Calculated properties

According to r²SCAN, Cu2SO4 (C2/c) has a phonon cutoff frequency of 1145 cm⁻¹, a highest Γ-point LO phonon wavenumber of 1145 cm⁻¹, an average phonon frequency of 423 cm⁻¹, an equivalent Debye temperature for the first phonon frequency moment of 812 K, a largest gap in the phonon spectrum of 286 cm⁻¹ and a zero-point energy (ZPE) of 78.7 meV/atom.
At the HSE06 level, VNbO5 (P4/nmm) shows an electronic contribution to the dielectric constant of 4.61, a refractive index of 2.15, a n_max − n_min of 0.257, a sub-gap reflectivity R of 0.133 and an optical polarizability of 12.2 Å³ per formula unit.